Computed values

A two-dimensional (2D) nanosheet of HfTiSnS6 in Cm, no. 8 (3 monolayers) was studied in HSE06+D3(BJ), where its computed E_g equals 1.45 eV.